{"formula": "proustite silver orthothioarsenite", "xc": "r²SCAN", "mean net atomic charge of Ag from Bader analysis [e]": 0.41, "mean net atomic charge of As from Bader analysis [e]": 0.81, "mean net atomic charge of S from Bader analysis [e]": -0.68}
{"formula": "rhombohedral NiPd3Ga4", "sg": "No. 146", "xc": "r²SCAN", "mean net atomic charge of Ni from Bader analysis [e]": -0.22, "mean net atomic charge of Pd from Bader analysis [e]": -0.58, "mean net atomic charge of Ga from Bader analysis [e]": 0.49}
{"formula": "NbV3Mn4", "sg": "Pmmm", "xc": "r²SCAN", "mean net atomic charge of Nb from Bader analysis [e]": 0.47, "mean net atomic charge of V from Bader analysis [e]": 0.60, "mean net atomic charge of Mn from Bader analysis [e]": -0.57}
{"formula": "monoclinic La8CoPdPt2", "sg": "No. 10", "xc": "r²SCAN", "mean net atomic charge of La from Bader analysis [e]": 1.07, "mean net atomic charge of Co from Bader analysis [e]": -1.93, "mean net atomic charge of Pd from Bader analysis [e]": -2.07, "mean net atomic charge of Pt from Bader analysis [e]": -2.28}
{"formula": "Ba4PdP", "sg": "C2/m", "xc": "r²SCAN+rVV10", "mean net atomic charge of Ba from Bader analysis [e]": 0.87, "mean net atomic charge of Pd from Bader analysis [e]": -1.59, "mean net atomic charge of P from Bader analysis [e]": -1.90}
{"formula": "tetragonal CeAg2Ge2", "sg": "No. 139", "xc": "r²SCAN", "mean net atomic charge of Ce from Bader analysis [e]": 1.54, "mean net atomic charge of Ag from Bader analysis [e]": -0.24, "mean net atomic charge of Ge from Bader analysis [e]": -0.53}
{"formula": "tetragonal Y2Ni2Pt5Zn", "sg": "No. 127", "xc": "r²SCAN", "mean net atomic charge of Y from Bader analysis [e]": 1.81, "mean net atomic charge of Ni from Bader analysis [e]": -0.03, "mean net atomic charge of Pt from Bader analysis [e]": -0.81, "mean net atomic charge of Zn from Bader analysis [e]": 0.50}
{"formula": "layered perovskite BaLa4Ti4O15", "xc": "r²SCAN", "mean net atomic charge of Ba from Bader analysis [e]": 1.56, "mean net atomic charge of La from Bader analysis [e]": 2.17, "mean net atomic charge of Ti from Bader analysis [e]": 2.31, "mean net atomic charge of O from Bader analysis [e]": -1.30}
{"formula": "orthorhombic ordered Zr1.5Ti0.5As", "sg": "No. 71", "xc": "r²SCAN", "mean net atomic charge of Zr from Bader analysis [e]": 1.06, "mean net atomic charge of Ti from Bader analysis [e]": 0.68, "mean net atomic charge of As from Bader analysis [e]": -1.93}
{"formula": "orthorhombic Pd6Si", "sg": "No. 63", "xc": "r²SCAN", "mean net atomic charge of Pd from Bader analysis [e]": -0.16, "mean net atomic charge of Si from Bader analysis [e]": 0.99}
{"formula": "tetragonal CrIrPt2", "sg": "No. 123", "xc": "r²SCAN", "mean net atomic charge of Cr from Bader analysis [e]": 1.18, "mean net atomic charge of Ir from Bader analysis [e]": -0.30, "mean net atomic charge of Pt from Bader analysis [e]": -0.44}
{"formula": "pyrite-type gold diantimonide", "xc": "r²SCAN", "mean net atomic charge of Au from Bader analysis [e]": -0.66, "mean net atomic charge of Sb from Bader analysis [e]": 0.33}